First-principles data

TASK predicts that V_O near an interface of Hf0.5Zr0.5O2/SiO2/Si(001) (3.7 Å into the amorphous Hf0.5Zr0.5O2 from interface 3, the second interface of SiO2 with Hf0.5Zr0.5O2, at a site bonded to 2 Hf + 1 Zr) (remark: one site in one model; a lower structure may be missing; the same calculation in HSE06 missed its lab check) has an ε(+2/0) − E_VBM, Si of 0.55 eV. TASK predicts that V_Si near the SiO2/Si(110) interface (2.9 Å into Si from interface 1, 4-fold Si-coordinated site) (remark: one site in one model; one charge is only metastable; a nearby site is lower; a lower state of another sort isn't counted; the same calculation in HSE06 missed its lab check) has an ε(+1/0) − E_VBM, Si of -0.28 eV. HSE06 gives an N vacancy with added 2 H near the interface of Si3N4 on Si(001) (located in Si, interface 1 at a distance of 0.1 Å) (remark: one site in one model; this method missed its lab check) an ε(+1/0) − E_VBM, Si of 0.49 eV. r²SCAN predicts that V_O near an interface of HfO2/SiO2/Si(001) (in amorphous HfO2, 2.7 Å from the first SiO2/HfO2 interface (interface 2), site coordinated by 3 Hf) (remark: one site in one model; a lower structure may be missing; the same calculation in HSE06 missed its lab check) has an ε(+2/+1) − E_VBM, Si of 0.37 eV. HSE06 predicts that interstitial H near the interface of HfO2 on Si(001) (0.9 Å into the Si from interface 1, the upper (001) face of Si against HfO2, bonded to 1 O at charge +1, bonded to 1 Si at charge -1) (remark: one site in one model; its depth differs with its charge; this method missed its lab check) has an ε(+1/-1) − E_VBM, Si of 0.71 eV, a CTL (+1/-1) depth below the Si CBM of 0.41 eV, a (+1/-1) charge transition level above the a-HfO2 VBM of 2.90 eV and a (+1/-1) charge transition level below the CBM of amorphous HfO2 of 2.66 eV. HSE06 gives interstitial H in the Si4O5N2/Si(001) interface region (2.4 Å into the Si from interface 1, bonded to 2 Si at charge +1, bonded to 1 Si at charge -1) (remark: one site in one model; a metastable level; its depth differs with its charge; this method missed its lab check) an ε(+1/0) − E_VBM, Si of 1.02 eV, a CTL (+1/0) depth below the Si CBM of 0.11 eV, a (+1/0) charge transition level above the a-Si4O5N2 VBM of 3.52 eV, a (+1/0) charge transition level below the CBM of amorphous Si4O5N2 of 2.49 eV, an ε(0/-1) − E_VBM, Si of 0.70 eV and a CTL (0/-1) depth below the Si CBM of 0.42 eV.